2H-MoSe2 (P63/mmc) with Si on 2.08% of the Se sites (6.7×10²⁰ cm⁻³), bulk layered crystal, periodic array of neutral dopants, at the undoped r2SCAN+rVV10 lattice, no spin-orbit coupling
functional: LAK on r2SCAN+rVV10 geometries
remark: not checked against measurements
calculated VBM-referenced mean energy of the in-gap impurity band (IB): 0.80 eV
calculated energy of the in-gap impurity band bottom with respect to the valence band edge: 0.74 eV
calculated in-gap impurity band top (VBM = 0): 0.92 eV
occupied fraction of the impurity-derived gap states: 0.0 %
degree of localisation on Si of the impurity band in the gap: 22 %
in-gap IB weight on the NN atoms of Si: 26 %